| compound | space group | method | remark | elastic Debye temperature [K] | lab value |
|---|---|---|---|---|---|
| zinc telluride (ZnTe) | R3m | optB88-vdW | - | 214.8 | ZnTe (zinc blende, F-43m): Debye temperature = 215 K (effective value from Lamb-Mössbauer factor, 67Zn Mössbauer recoil-free fraction) |
| Ba2SrTe4Y | P2/m | PBEsol | - | 202.4 | - |
| ytterbium(II) bromide (YbBr2) | Pnnm | r²SCAN | - | 161.4 | - |
| CoCu2 | P21/m | SevenNet-l3i5 (machine-learned potential) | not the ground state | 383.7 | - |